DFT results

r2SCAN+rVV10 gives the reaction P-O + HCl → P-Cl + H-O of one molecule with one P-O bond in amorphous Si₂₈B₆P₄O₇₅ (BPSG, 3 B : 2 P : 14 Si) (at one P–O bond, 1.56 Å long, picked to give a low transition state, the attacked P bound to 4 O and the leaving O bound to 1 P and 1 Si at 134° to the bond, once reacted) (remark: the glass is a bond-switching model) a P···O separation of the attacked centre and the leaving atom of 2.87 Å, a d(P–Cl) between the attacked atom and the Cl from the molecule of 2.01 Å, a separation between the incoming molecule's Cl and the transferred H of 2.92 Å and a distance between the leaving-group oxygen and the transferring hydrogen of 0.97 Å.

r2SCAN+rVV10 gives the reaction P-O + HBr → P-Br + H-O of one molecule with one P-O bond in phosphosilicate glass with one P to eight Si (modelled as Si32P4O74) (at one 1.6 Å bond picked for a low transition state, with the attacked P bonded to 4 O, and the leaving O to 2 P at an angle of 133° to the bond, at the transition state) (remark: the glass is a bond-switching model; other bonds change too; the highest of 2 saddles; a higher saddle may lie on the way) a P···O separation of the attacked centre and the leaving atom of 2.35 Å, a d(P–Br) between the attacked atom and the Br from the molecule of 2.15 Å, a separation between the incoming molecule's Br and the transferred H of 3.35 Å and a distance between the leaving-group oxygen and the transferring hydrogen of 1.57 Å.